Simulation summary

Task: estimate the r2SCAN+rVV10 result for lithium silver iridium fluoride (LiAg2IrF8) (P2/m, #10).
Answer: mean net atomic charge of Li from Bader analysis 0.93 e, mean net atomic charge of Ag from Bader analysis 1.04 e, mean net atomic charge of Ir from Bader analysis 2.21 e and mean net atomic charge of F from Bader analysis -0.65 e

Q: What does DFT (r2SCAN) give for V3CS3 (P21/m, #11)?
A: The mean net atomic charge of V from Bader analysis is 1.50 e, the mean net atomic charge of C from Bader analysis is -1.78 e and the mean net atomic charge of S from Bader analysis is -0.91 e.

Task: estimate the DFT (r2SCAN) result for lithium calcium plutonium sulfide (Li2CaPuS4) (I-4m2, #119).
Answer: mean net atomic charge of Li from Bader analysis 0.91 e, mean net atomic charge of Ca from Bader analysis 1.50 e, mean net atomic charge of Pu from Bader analysis 1.97 e and mean net atomic charge of S from Bader analysis -1.32 e

Task: estimate the DFT (r2SCAN) result for calcium tin oxide (Ca2Sn3O8) (C2/m, #12).
Answer: mean net atomic charge of Ca from Bader analysis 1.64 e, mean net atomic charge of Sn from Bader analysis 2.52 e and mean net atomic charge of O from Bader analysis -1.35 e

Q: What does DFT (r2SCAN) give for yttrium ruthenium silicide (Y2RuSi2) (C2/m, #12)?
A: The mean net atomic charge of Y from Bader analysis is 1.59 e, the mean net atomic charge of Ru from Bader analysis is -1.33 e and the mean net atomic charge of Si from Bader analysis is -0.93 e.

Q: What does DFT (r2SCAN) give for Li6UO6 (R-3m)?
A: The mean net atomic charge of Li from Bader analysis is 0.89 e, the mean net atomic charge of U from Bader analysis is 2.95 e and the mean net atomic charge of O from Bader analysis is -1.38 e.

Q: What does DFT (r2SCAN) give for Nb4Ru5Al intermetallic (P4/mmm, #123)?
A: The mean net atomic charge of Nb from Bader analysis is 1.18 e, the mean net atomic charge of Ru from Bader analysis is -1.31 e and the mean net atomic charge of Al from Bader analysis is 1.87 e.

Task: estimate the DFT (r2SCAN) result for Hf6CrAs2 (P-62m).
Answer: mean net atomic charge of Hf from Bader analysis 0.91 e, mean net atomic charge of Cr from Bader analysis -1.68 e and mean net atomic charge of As from Bader analysis -1.89 e

Q: What does r2SCAN+rVV10 give for cadmium indium chloride (CdIn6Cl8) (R-3, #148)?
A: The mean net atomic charge of Cd from Bader analysis is 1.21 e, the mean net atomic charge of In from Bader analysis is 0.76 e and the mean net atomic charge of Cl from Bader analysis is -0.72 e.

Q: What does DFT (r2SCAN) give for Hf2CuIn intermetallic (I4/mmm, #139)?
A: The mean net atomic charge of Hf from Bader analysis is 0.69 e, the mean net atomic charge of Cu from Bader analysis is -0.76 e and the mean net atomic charge of In from Bader analysis is -0.62 e.

Q: What does r2SCAN+rVV10 give for sodium calcium rhodium chloride (NaCaRhCl6) (P-31c, #163)?
A: The mean net atomic charge of Na from Bader analysis is 0.89 e, the mean net atomic charge of Ca from Bader analysis is 1.60 e, the mean net atomic charge of Rh from Bader analysis is 1.04 e and the mean net atomic charge of Cl from Bader analysis is -0.59 e.

Q: What does DFT (r2SCAN) give for YCuZn2 (Cmcm)?
A: The mean net atomic charge of Y from Bader analysis is 1.62 e, the mean net atomic charge of Cu from Bader analysis is -0.77 e and the mean net atomic charge of Zn from Bader analysis is -0.42 e.

Task: estimate the r2SCAN+rVV10 result for indium tin selenide (In3SnSe4) (I4/mmm, #139).
Answer: mean net atomic charge of In from Bader analysis 0.88 e, mean net atomic charge of Sn from Bader analysis 0.93 e and mean net atomic charge of Se from Bader analysis -0.89 e

Task: estimate the DFT (r2SCAN) result for LaMgSn intermetallic (P63/mmc, #194).
Answer: mean net atomic charge of La from Bader analysis 1.17 e, mean net atomic charge of Mg from Bader analysis 1.31 e and mean net atomic charge of Sn from Bader analysis -2.47 e

Q: What does DFT (r2SCAN) give for V2Pt9Al (P4/mmm)?
A: The mean net atomic charge of V from Bader analysis is 1.43 e, the mean net atomic charge of Pt from Bader analysis is -0.55 e and the mean net atomic charge of Al from Bader analysis is 2.13 e.

Task: estimate the DFT (r2SCAN) result for Mn3FeCo4 (P4/mmm).
Answer: mean net atomic charge of Mn from Bader analysis 0.47 e, mean net atomic charge of Fe from Bader analysis 0.27 e and mean net atomic charge of Co from Bader analysis -0.42 e

Task: estimate the DFT (r2SCAN) result for Y6C3Te (P21/m, #11).
Answer: mean net atomic charge of Y from Bader analysis 1.47 e, mean net atomic charge of C from Bader analysis -2.42 e and mean net atomic charge of Te from Bader analysis -1.60 e

Q: What does r2SCAN+U+rVV10 give for magnesium iron chloride (MgFe2Cl8) (C2/m, #12)?
A: The mean net atomic charge of Mg from Bader analysis is 1.74 e, the mean net atomic charge of Fe from Bader analysis is 1.60 e and the mean net atomic charge of Cl from Bader analysis is -0.62 e.

Q: What does DFT (r2SCAN) give for titanium(III) nitride (P63/mmc, #194)?
A: The mean net atomic charge of Ti from Bader analysis is 1.81 e and the mean net atomic charge of N from Bader analysis is -1.81 e.

Task: estimate the DFT (r2SCAN) result for PdAu7In4 intermetallic (P-1, #2).
Answer: mean net atomic charge of Pd from Bader analysis -0.27 e, mean net atomic charge of Au from Bader analysis -0.44 e and mean net atomic charge of In from Bader analysis 0.83 e

Q: What does r2SCAN+rVV10 give for barium gallium hafnium chloride (BaGa2HfCl8) (P2/m, #10)?
A: The mean net atomic charge of Ba from Bader analysis is 1.64 e, the mean net atomic charge of Ga from Bader analysis is 0.76 e, the mean net atomic charge of Hf from Bader analysis is 2.48 e and the mean net atomic charge of Cl from Bader analysis is -0.71 e.

Q: What does DFT (r2SCAN) give for V3Cr8Al (P3m1)?
A: The mean net atomic charge of V from Bader analysis is 0.84 e, the mean net atomic charge of Cr from Bader analysis is -0.45 e and the mean net atomic charge of Al from Bader analysis is 1.12 e.

Task: estimate the DFT (r2SCAN) result for Pb2CdTeO6 (C2/c, #15).
Answer: mean net atomic charge of Pb from Bader analysis 1.42 e, mean net atomic charge of Cd from Bader analysis 1.39 e, mean net atomic charge of Te from Bader analysis 3.39 e and mean net atomic charge of O from Bader analysis -1.27 e

Q: What does DFT (r2SCAN) give for SrPd2B2C (I4/mmm)?
A: The mean net atomic charge of Sr from Bader analysis is 1.44 e, the mean net atomic charge of Pd from Bader analysis is -0.33 e, the mean net atomic charge of B from Bader analysis is 0.82 e and the mean net atomic charge of C from Bader analysis is -2.43 e.